formula	symmetry	case	method	remark	result	experiment
Al₉Ta₂Ti	Fmmm	+1.5% (001) biaxial strain	DFT-PBEsol	-	mean atomic volume 16.0 Å^3/atom	-
Ga₂InN₅Sc₂	Immm	pressure: 6 GPa	DFT-PBEsol	-	mean atomic volume 10.6 Å^3/atom	-
AuIn₄Ni₇	P2/m	strained +4.5% in shear between [100] and [010]	DFT (LDA)	-	DOS within ~0.4 eV of EF 0.702 states/eV per atom	-
TiCrAlC	P3m1	P3m1 order with 33% unlike pairs	DFT-PBEsol	-	density 4.779 g/cm3; average nearest-neighbor distance 2.173 angstrom; unit-cell edge length a 2.916 angstrom; cell length c 26.20 angstrom	-
Sr2ZrFeO6	Fm-3m	+1.6% uniaxial strain along [110], other dimensions held	MACE-MPA-0 (machine-learned potential)	-	strain-induced change in total energy 1.853 meV/atom; σ_uniaxial (tensile > 0) 2.789 GPa	-
NiTe	Cmcm	-	TPSS	-	DOS within ~0.4 eV of EF 0.609 states/eV per atom	-
19H-SiC	P3m1	+1% biaxial strain in the (10-10) plane	HSE06@PBE	-	computed min. direct gap 4.127 eV	unstrained SiC (3C, F-43m): smallest direct gap 5.8 eV (X5v-X1c critical point transition, assigned with band calculation, reflectivity)
Ge₈Se₃Te₅	Cm	+3% equibiaxial strain in (001), other strain components zero	HSE06@PBE	-	computed min. direct gap 0.831 eV	-
C₂HfSi	P3m1	-	WC	-	effective mass of electrons 0.69 m₀	-
Mg₃O₇Zn₄	Cm	Cm ordered phase, 48% dissimilar pairs	DFT-r2SCAN	-	computed Eg 2.12 eV	-
N₂NbV	Pmma	+1% (010) biaxial strain	DFT-PBE	-	mean atomic volume 9.9 Å^3/atom	-
SSeTi	-	ultrathin sheet, lattice parameters set to ZrSSe values	DFT-PBEsol	-	average nearest-neighbor distance 2.500 angstrom; vertical height h between the lowest and highest atoms 2.719 angstrom; Ti-site bond length averaged over the 6 nearest neighbours 2.529 angstrom	-
CdS	P6₃/mmc	+1% (112̄0) biaxial strain	DFT-PBE	-	strain-induced change in total energy 1.224 meV/atom; average of the two in-plane principal stresses (tension taken as positive) 0.952 GPa	-
C₈Si₇Sn	P3m1	strained +2.25% in shear between [112̄0] and [0001]	DFT-PBE	-	average nearest-neighbor distance 1.905 angstrom; d_min(C–first shell) 1.856 angstrom; longest C–X distance (X = first-shell neighbor) 2.058 angstrom	-
CuLiMn₂O₄	P1̄	-2.4% (001) biaxial strain	DFT-PBE	-	longest Cu–X distance (X = first-shell neighbor) 1.822 angstrom; lattice strain perpendicular to the (001) planes 0.792 %	-
r-BN	R3m	-	rev-vdW-DF2	-	elastic stiffness c33 36.26 GPa; elastic stiffness c44 6.04 GPa	-
Ge₃N₈Si₃	C2	uniaxial strain ε = +2.4% along [001]	DFT-PBEsol	-	unit-cell edge length a 9.438 angstrom; unit cell dimension b 6.585 angstrom; cell length c 6.734 angstrom; density 4.682 g/cm3; average nearest-neighbor distance 1.768 angstrom; d_min(Ge–first shell) 1.835 angstrom	-
Ca₂MgMn₂O₇	I4/mmm	-	PBE+U	-	maximum local spin moment 2.910 μB	-
CdPbS₂	Pmn2₁	-	PET-MAD-S 1.6 (machine-learned potential)	doubtful: it relaxed to a cell whose proportions differ from the given one's by over 8%	heat of formation -0.71 eV/atom	-
As₃Ga₂In₃P₂	R3m	-	optB88-vdW	-	computed Eg 0.00 eV	-
BaO₆SrTi₂	Fm3̄m	uniaxial strain ε = -1.5% along [111]	DFT-PBEsol	-	unit-cell edge length a 7.844 angstrom; density 5.736 g/cm3; average nearest-neighbor distance 2.120 angstrom; d_min(Ba–first shell) 2.756 angstrom; longest Ba–X distance (X = first-shell neighbor) 2.790 angstrom; average Poisson strain 0.354 %	-
Bi₂GeSeTe₃	Imm2	-	MS2	doubtful: it includes the strain energy of another functional's geometry	heat of formation -0.10 eV/atom	-
AuC₂Fe₃	P6/mmm	-	DFT-PBE	-	maximum local spin moment 1.540 μB	-
PbSb2O6-type O₆Sb₂Sr	-	-2.4% (0001) biaxial strain	PET-OMat-S (machine-learned potential)	-	strain-induced change in total energy 15.03 meV/atom; average of the two in-plane principal stresses (tension taken as positive) -6.838 GPa	-